DFT results

compound	space group	method	E_form [eV atom⁻¹]	observed
VO2Cl	Ima2	r²SCAN+rVV10	-2.03	VO2Cl (phase not stated): formation enthalpy -776.6 kJ/mol (298 K)
Sc₂CO	P-6m2	DFT (r2SCAN)	-1.96	-